Q: What does PBE0-D3(BJ)/SMD//B3LYP-D4 give for the wet-chemical oxidation of the silicon–germanium bond in Si(SiH3)2(OH)–GeH3 (SiGe cluster model) by aqueous peracetic acid (stepwise oxidation mechanism, 3 additional explicit waters, etchant concentration 1 mol/L) (remark: this method missed its lab check; the change with temperature is unreliable; ωB97M-V's barriers for Ge and SiGe are far above those from measured etch rates)?
A: The per-bond log10 TST rate (rate in s⁻¹) for 1 M etchant at T = 80 °C is -0.6.

Q: What does LC-ωPBE-D3(BJ)/SMD//B3LYP-D4 give for Si–N bond cleavage in Si(CH2SiH3)(OH)2-NHSiH3 (a cluster model of SiCN) by HF together with H3O⁺ in aqueous solution (explicit solvation by 3 extra waters, 1 molar etchant in preassociated form, associative channel) (remark: this method missed its lab check; the change with temperature is unreliable; ωB97M-V's Si-N barriers are far below those from measured etch rates)?
A: The log₁₀(k_TST/s⁻¹) per bond (80 °C, [preassociated etchant] = 1 M) is 7.4.

Q: What does PBE0-D3(BJ)/SMD//B3LYP-D4 give for the aqueous cleavage of the Al-O bond of Al(OH)2(H2O)-OAl(OH)2(H2O) (a cluster model of Al2O3) by water (helped by NH3) (3 further explicit waters, etchant at 1 mol/L, hydrolysis) (remark: this method missed its lab check; the change with temperature is unreliable; the metal has fewer neighbors than in many solids, so may react far more easily than its film; the metal may hold too few waters; ωB97M-V's barriers on metals are below measured ones; forms with a further bridge, which can be much lower, were left out)?
A: The per-bond log10 TST rate (rate in s⁻¹) for 1 M etchant at T = 80 °C is 6.4.

Task: estimate the r2SCAN-D4/SMD//B3LYP-D4 result for the hydrolysis of the Si-Si bond in SiH2(OH)-SiH(SiH3)2 (a cluster model of silicon) in aqueous solution (direct mechanism in pure water, no adduct, 3 extra explicit H2O) (remark: this method missed its lab check; the change with temperature is unreliable).
Answer: common logarithm of the transition-state theory (TST) rate per bond per second in pure water at 80 °C 0.1 and common logarithm of the transition-state theory (TST) rate per bond per second in pure water at 160 °C 0.9